First-principles data

With r2SCAN+rVV10, we obtain for MgCd3Se4 (P-43m) an average volume per atom of 27.8 Å3/atom.